Simulation summary

Compound	Symmetry	Case	lab value	Method	Remark	Formation energy [eV/atom]
orthorhombic diniobium pentoxide (Nb2O5)	Pmmn	-	Nb2O5 (phase not stated): formation enthalpy -2.8805 eV/atom	PBE+D3(BJ)	-	-2.67
TaWC2	P3m1	-	-	PBEsol	-	0.32
GaSe	-	sheet	-	PBE	-	-0.60
MgMn6Sn6	P6/mmm	spins ferromagnetic	-	PBE	-	-0.01
monoclinic Pd2Ni2PtSi3	Pm	-	-	r2SCAN	doubtful: it includes the strain energy of another functional's geometry	-0.38
orthorhombic TiNbCo4Al2	Pmm2	-	-	LDA	doubtful: it includes the strain energy of another functional's geometry	-0.29
Nb6PbSn	Pm-3	-	-	PET-OMAD-S (machine-learned potential)	-	-0.07
tetragonal PbGeSi14	P-4m2	-	-	vdW-DF	doubtful: it includes the strain energy of another functional's geometry	0.13